DFT results

According to r2SCAN, InAlPAs [P3m1] (remark: doubtful: it includes the strain energy of another functional's geometry) has a formation enthalpy of -0.50 eV/atom.
At the r2SCAN level, LiTaNCl [P-6m2] (remark: doubtful: it includes the strain energy of another functional's geometry) shows a formation enthalpy of -0.85 eV/atom.
According to PBEsol+D3(BJ), Cd3S2Se [Cm] (remark: doubtful: it includes the strain energy of another functional's geometry) has a formation enthalpy of -0.59 eV/atom.
According to LDA, Y4InN5 [Immm] (remark: doubtful: it includes the strain energy of another functional's geometry) has a formation enthalpy of -1.72 eV/atom.
At the PBE level, CaOsO3 [I4/mcm] shows a formation enthalpy of -1.69 eV/atom.
At the SevenNet-0 (machine-learned potential) level, ZnCuSi [P-62m] shows a formation enthalpy of 0.05 eV/atom.
At the PBE level, Ca2Co3As4 [I4/mmm] shows a formation enthalpy of -0.58 eV/atom.
According to MACE-MPA-0 (machine-learned potential), SmNd [P63/mmc] has a formation enthalpy of 0.00 eV/atom.
At the SCAN level, Ti3WSi8 [Amm2] (remark: doubtful: it includes the strain energy of another functional's geometry) shows a formation enthalpy of -0.21 eV/atom.
At the revTPSS level, MnP-type palladium monosilicide (remark: doubtful: it includes the strain energy of another functional's geometry) shows a formation enthalpy of -0.59 eV/atom. Experiment gives it a formation enthalpy of -57.8 kJ/mol.
According to optB88-vdW, HfMnPb2Si2 [C2/m] (remark: doubtful: it includes the strain energy of another functional's geometry) has a formation enthalpy of 0.29 eV/atom.
At the vdW-DF level, WRe3S3Se5 [Pm] shows a formation enthalpy of -0.37 eV/atom.
At the PBEsol level, GeCPb6 [Cm] shows a formation enthalpy of 0.43 eV/atom.
According to LDA, Cd3Zn3C2Se2 [Cmm2] (remark: doubtful: it includes the strain energy of another functional's geometry) has a formation enthalpy of 0.47 eV/atom.
According to PBEsol, Hf3W3Sb2 [R32] has a formation enthalpy of -0.02 eV/atom.
At the MACE-MPA-0 (machine-learned potential) level, Sn2SiGeO8 [Pmmm] shows a formation enthalpy of -1.95 eV/atom.
At the PBEsol level, PdCoSi2 [Pmc21] (remark: doubtful: it includes the strain energy of another functional's geometry) shows a formation enthalpy of -0.62 eV/atom.
At the PET-MAD-S 1.6 (machine-learned potential) level, Al3PAs2 [Imm2] shows a formation enthalpy of -0.65 eV/atom.
According to LDA, Ti3MoSi3Ge [Pmm2] (remark: doubtful: it includes the strain energy of another functional's geometry) has a formation enthalpy of -0.48 eV/atom.
According to PBEsol, Zr2PtNiSi2 [P21/m] has a formation enthalpy of -1.11 eV/atom.
At the r2SCAN level, Ge2Y2O5 [P-3m1] (remark: doubtful: it includes the strain energy of another functional's geometry) shows a formation enthalpy of -2.22 eV/atom.
At the PW91 level, Hf2Nb2VN5 [I4/mmm] (remark: doubtful: it includes the strain energy of another functional's geometry) shows a formation enthalpy of -1.50 eV/atom.
According to BLYP, MgHg3Zn2Te6 [P3m1] has a formation enthalpy of -0.45 eV/atom.
According to PBE, ErMn6Ag6 [C2/m] has a formation enthalpy of 0.20 eV/atom.
At the r2SCAN+SOC level, V6BC3 [Amm2] (remark: doubtful: it includes the strain energy of another functional's geometry) shows a formation enthalpy of -0.57 eV/atom.
According to PET-OMAD-S (machine-learned potential), yttrium monotelluride [P-6m2] has a formation enthalpy of -1.40 eV/atom.
According to SevenNet-0 (machine-learned potential), SnMgO2 [P4mm] (remark: doubtful: it includes the strain energy of another functional's geometry) has a formation enthalpy of -1.76 eV/atom.
According to LAK, C11b Cr2Al [I4/mmm] has a formation enthalpy of 0.22 eV/atom. In the lab, it shows a formation enthalpy of -32.7 kJ/mol (C11).
According to PBEsol, HfW2TiO8 [Pm] has a formation enthalpy of -2.59 eV/atom.
According to RPBE, Re6PbGeC2 [P4/mmm] (remark: doubtful: it includes the strain energy of another functional's geometry) has a formation enthalpy of 0.67 eV/atom.
According to PBE, TaTiCN [P4/mmm] has a formation enthalpy of -1.06 eV/atom.
At the PBE level, NbNiSi [F-43m] shows a formation enthalpy of -0.39 eV/atom.